TASK on r2SCAN+rVV10 geometries run on polar orthorhombic Hf0.5Zr0.5O2(001) thin film (space group Pca2_1) with silicon-terminated CoSi2(001) top and bottom electrodes shorted together, 8 cation planes thick, ordered alloy, fluorite-type CoSi2 strained to fit the film, abrupt single-domain model, polarization counted from cubic fluorite, with 1/2 N added for each outermost cation at its top interface, polarized toward the top interface (remark: not checked against measurements; the electrode is strained by up to 5.1%) finished: top-interface n-type SBH change from its stoichiometric value = -0.58 eV
r2SCAN+rVV10 run on a shorted capacitor of wurtzite AlN (0001) between Ti-ended TiN(111) electrodes, 8 cation planes thick, rock-salt TiN strained to fit the film, abrupt single-domain model, with 1 N added for each outermost cation at its top interface, polarized toward the top interface (remark: not checked against measurements; sensitive to spin in the reference capacitor) finished: top-interface n-type SBH change from its stoichiometric value = 0.60 eV
LDA on r2SCAN+rVV10 geometries run on MFM capacitor at V = 0 (film: Pca21 Hf0.5Zr0.5O2 (111), both electrodes: Ru (0001)), 6 cation planes thick, ordered alloy, hcp Ru strained to fit the film, abrupt single-domain model, polarization counted from cubic fluorite, with Zr in place of all the outermost cations at its top interface, polarized away from the top interface (remark: not checked against measurements) finished: top-interface n-type SBH change from its stoichiometric value = 0.02 eV
RPBE on r2SCAN+rVV10 geometries run on Pt(111)/wz-Al0.67Sc0.33N(0001)/Pt(111) heterostructure under short-circuit conditions, 8 cation planes thick, ordered alloy with zigzag chains of the rarer cation, fcc Pt strained to fit the film, single domain, with 1/3 F added for each outermost cation at its top interface, polarized away from the top interface (remark: not checked against measurements; an interface reacted) finished: top-interface n-type SBH change from its stoichiometric value = 0.19 eV